crystal  symmetry  functional  volume per atom [Å³ per atom]
HfRh2Cu  P4/mmm  DFT-r2SCAN  14.6
Ba3CuIn2  C2/c  DFT-r2SCAN  38.4
MnRhSi  Ima2  DFT-r2SCAN  13.7
Ti5AlSn2  I4/mcm  DFT-r2SCAN  18.1